Simulation summary

When an oxygen-on-selenium substitution in GeIrSe in #4 (site 2a: 0.34 0.26 0.94) is calculated with r2SCAN with HSE06 band edges, the emission FWHM at 300 K for hole capture in charge state -1 is 0.30 eV. When the (0 0 1) surface of C9H8MnO6 in #4 (outermost layer 2 H (out of C2H3), subsurface 2 C (out of C2H), CH, C, H (out of C2H), C2H (out of C2H3) and CHO, from the bulk band edges) is calculated with HSE06, the IP is 5.32 eV. When the (0 1 0) surface of C10H12Br4N2Pb in #12 (outermost layer 2 H, subsurface 2 C, C2H2, 2 C and N2H2Br2, from the bulk band edges) is calculated with r2SCAN+rVV10, the electron affinity is 3.29 eV. When the (001) surface of EuPd2Sb2 in P4/nmm (ending in Pd over 2 Sb) is calculated with r²SCAN, the work function φ is 4.34 eV. We ran r2SCAN with HSE06 band edges on an oxygen-site vacancy in CaCu2O4 in #88 (chemical potentials set by the host's decomposition products) (remark: further charges may be stable) and found that its defect formation energy at mid-gap is 0.70 eV. We ran r²SCAN on the (0001) surface of Y2Co3Ni in R-3m (ending in Ni over Y and, on the other side, ending in Y over 3 Co) and found that its average surface energy is 1.46 J/m² and its isotropic part of the mean tensile surface stress is 2.7 N/m. We ran r2SCAN with HSE06 band edges on a tin-on-indium substitution in Ca3In2O12Si3 in #230 and found that its no. of unpaired electrons for defect charge +1 is 0.00, its no. of unpaired electrons for defect charge 0 is 1 and its no. of unpaired electrons for defect charge -1 is 0.00. When Sb on Ge's site next to a vacancy of Ge in rutile GeO2 in P42/mnm is calculated with HSE06 (remark: shallow levels aren't counted), the min. stable charge state is -3 e.